First-principles data

PBEsol gives La2Fe2Al2C (space group No. 12) a mean atomic volume of 18.1 Å3/atom. r2SCAN+D3(BJ)-ATM predicts that the (110) surface plane of ordered Zr0.6Ti0.4N (space group No. 139) (8.9 Å thick film) has a surface formation energy of 1.70 J m-2.